## chalcopyrite BeSiAs2 [I-42d, no. 122], temperature: 900
r2SCAN+rVV10 results
lattice thermal conductivity along the c axis at 900 K (BTE, r2SCAN): 30.27 W/m·K